First-principles data

Task: estimate the PBEsol+SOC result for rhombohedral Na₂OsCl₆ (space group R3̄, No. 148) (under biaxial strain of -1.5% in the (0001) plane).
Answer: largest local spin magnetic moment μ_spin 1.057 μ_B and largest orbital moment magnitude on any atom 0.355 μ_B

Task: estimate the SCAN+rVV10 result for trigonal TiWAl₁₀ (space group P312, No. 149) (under biaxial strain of +0.5% in the (0001) plane) (remark: doubtful).
Answer: largest local spin magnetic moment μ_spin 0.746 μ_B

Q: What does mBJ give for BaCaMnO4 (space group Fmm2)?
A: The largest local spin magnetic moment μ_spin is 2.514 μ_B.

Task: estimate the PBEsol+SOC result for trigonal RbFeGaF₆ (space group P312, No. 149) (applied [0001]–[11̄00] shear of +1.2%).
Answer: largest local spin magnetic moment μ_spin 3.648 μ_B and largest orbital moment magnitude on any atom 0.023 μ_B

Task: estimate the PBE+U result for orthorhombic In₂NiFeF₇ (space group Imm2, No. 44).
Answer: largest local spin magnetic moment μ_spin 4.390 μ_B

Q: What does DFT-HSE06 give for orthorhombic HfZr₂VS₈ (space group C222, No. 21)?
A: The largest local spin magnetic moment μ_spin is 1.283 μ_B.

Task: estimate the DFT-r2SCAN result for tetragonal ScVNO (space group P4/mmm, No. 123) (in the LuVNO lattice).
Answer: largest local spin magnetic moment μ_spin 2.410 μ_B

Q: What does r2SCAN+rVV10 give for monoclinic C₁₄H₂₄N₂NiO₁₅P₄ (space group C2/c, No. 15) (at 0.5 GPa)?
A: The largest local spin magnetic moment μ_spin is 1.683 μ_B.

Q: What does DFT-HSE06 give for tetragonal Cs₄CrSe₄ (space group I4̄2m, No. 121) (in the Cs₄CrTe₄ lattice)?
A: The largest local spin magnetic moment μ_spin is 2.464 μ_B.

Q: What does DFT-HSE06 give for Zn2VSe4 (space group I-4) (-1.2% biaxial strain in the (001) plane)?
A: The largest local spin magnetic moment μ_spin is 1.204 μ_B.

Task: estimate the HSE03 result for RaSrCaFeS6 (space group F-43m) (spins alternating (111) planes).
Answer: largest local spin magnetic moment μ_spin 3.005 μ_B

Task: estimate the DFT (LDA) result for monoclinic CrAuSe₄ (space group P2/m, No. 10) (spiral magnetic structure, 120° turn angle).
Answer: largest local spin magnetic moment μ_spin 2.486 μ_B and magnetic energy difference ΔE vs. the FM-start calculation -45.78 meV per Cr atom